Compound; System; Theory; Remark; Result
Mo(110) (clean); "band of the bend of CH bonded to two C and two Mo (mixed with the C-C stretch of CH bonded to two C and Mo; skeletal bend at CH bonded to two C and two Mo; the 2nd highest in wavenumber of 3 such; one mode per cell) at the reacting site after the step aniline → NHPh* + H* (aniline dissociates at a bond to H), 1.1 nm² surface cell"; r2SCAN+rVV10; "not checked against measurements; the product may have lower forms"; infrared intensity (per cell, field normal to the surface) 0.1 km/mol
Ru(0001) (clean); band of the symmetric Si-C stretch of CH3 bonded to Ru and Si (one mode per cell) at the reacting site before the step Cl* + SiMe3* → SiMe3Cl (earlier: SiMe3Cl dissociates at its bond to Cl), 1.0 nm² surface cell; rev-vdW-DF2; not checked against measurements; infrared intensity (per cell, field normal to the surface) 0.8 km/mol
hydroxylated monoclinic ZrO₂(-111) slab carrying 4.5 bridging OH groups per square nanometer; "band of the bend of OH bonded to Hf and two Zr (the lower in wavenumber of 2 such; one mode per cell) at the reacting site after the step O-HfCl3* + H2O → O-HfCl2(OH)* + HCl (earlier: HfCl4 binds at O-H and loses Cl as HCl), 1.3 nm² surface cell"; DFT-PBEsol; "not checked against measurements; the product may have lower forms"; infrared intensity (per cell, field normal to the surface) 35 km/mol
Cu(111) (clean); band of the symmetric N-C stretch of CH3 bonded to N (one mode per cell) at the reacting site after the step SiMe3(NMe2) → SiMe3* + NMe2*, 0.9 nm² surface cell; DFT-PBEsol; "not checked against measurements; the product may have lower forms"; infrared intensity (per cell, field normal to the surface) 7.9 km/mol
Ir(111) with fcc-site O at one-quarter-monolayer coverage in a (2×2) arrangement; "band of the C-C stretch of CH bonded to two C and Ru (mixed with the bend of CH bonded to two C and Ru; C-C stretch of CH2 bonded to two C; the highest in wavenumber of 4 such; one mode per cell) at the reacting site after the step Ru(EtCp)2 → C14H17Ru* + H* (Ru(EtCp)2 dissociates at a C-H bond of an ethyl's CH3), 1.0 nm² surface cell"; DFT-PBEsol; "not checked against measurements; the product may have lower forms"; infrared intensity (per cell, field normal to the surface) 0.4 km/mol
pristine Si(001)(2×1); "band of the wag of AsH2 bonded to Si (mixed with the antisymmetric Si-C stretch of CH bonded to three Si; skeletal bend at CH bonded to three Si; one mode per cell) at the reacting site after the step AsH3(g) → AsH2* + H* (at the two atoms of one dimer (bare Si and bare C)), 2.4 nm² surface cell"; DFT-PBEsol; "not checked against measurements; the product may have lower forms; less sure, as it couples to atoms that were held; rough, from few k-points"; infrared intensity (per cell, summed over both in-plane directions) 10 km/mol
amorphous SiO2 with 4.1 OH per nm²; "band of the rock of CH3 bonded to N (mixed with the antisymmetric N-C stretch of CH3 bonded to N; the 2nd highest in wavenumber of 4 such; 2 modes per cell) at the reacting site before the step O-H* + O-SiMe2(NMe2)* → (O)2SiMe2* + HNMe2 (earlier: SiMe2(NMe2)2 binds at O-H and loses NMe2 as HNMe2), 1.5 nm² cell"; rev-vdW-DF2; "not checked against measurements; one small patch, and a learned potential made the glass"; infrared intensity (per cell, field normal to the surface) 47 km/mol
(10-10) face of GaN whose topmost Ga atoms each carry one NH₂ and whose topmost N atoms each carry one H; band of the Ga-N stretch of NH2 bonded to Ga (2 modes per cell) at the reacting site after the step N-H* + HfCl4 → N-HfCl3* + HCl, 1.0 nm² surface cell; r2SCAN+rVV10; "not checked against measurements; the product may have lower forms"; infrared intensity (per cell, field normal to the surface) 16 km/mol